First-principles data

La3(TeO6)(BO3) [P63], at 300 K / r2SCAN meta-GGA / cutoff frequency for 50% of the phonon heat transport in 100 nm grains 55 cm⁻¹ / cutoff frequency for 90% of the phonon heat transport in 100 nm grains 179 cm⁻¹
TlTaWO6 (thallium tantalum tungsten oxide) [#46] / r2SCAN meta-GGA / energy above the hull (EAH) 0.0 meV per atom / cohesive energy of the solid 6.35 eV/atom / ρ 7.82 g/cm^3 / formation energy E_f calculated with spin–orbit coupling (SOC) -2.425 eV/atom